Calculated properties

Task: estimate the r²SCAN result for the cerium iron rhodium silicide CeFeRhSi2 (space group No. 119).
Answer: ⟨q_Bader⟩(Ce) 1.54 e, ⟨q_Bader⟩(Fe) -0.15 e, ⟨q_Bader⟩(Rh) -1.26 e and ⟨q_Bader⟩(Si) -0.07 e

Task: estimate the r2SCAN+U+rVV10 result for Cu3NiCl8 (space group C2/m).
Answer: ⟨q_Bader⟩(Cu) 1.02 e, ⟨q_Bader⟩(Ni) 1.16 e and ⟨q_Bader⟩(Cl) -0.53 e